Computed values

DFT-PBEsol predicts that the band of the Si-O stretch of OH bonded to Si (mixed with the bend of OH bonded to Si; motion of the slab's own bonds; 7 modes per cell) at the reacting site before the step O-SiMe3* + BCl3 → O-BCl2* + SiMe3Cl (earlier: SiMe3(NMe2) binds at O-H and loses NMe2 as HNMe2) on hydroxylated α-cristobalite SiO2(101) (single silanols, 4.9 OH/nm²) (1.6 nm² supercell) has a d_avg of the bonds involved in the stretching mode of 1.641 Å.